Computed values

With transition-state theory on ωB97M(2)//PBE0-D3(BJ), we obtain for the gas-phase reaction SiH4 → SiH2 + H2 (remark: not checked against measurements) a log10 of the high-pressure rate constant in s⁻¹ (200 °C) of -12.8, a log10 of the high-pressure rate constant in s⁻¹ (300 °C) of -8.0 and a log10 of the high-pressure rate constant in s⁻¹ (400 °C) of -4.6.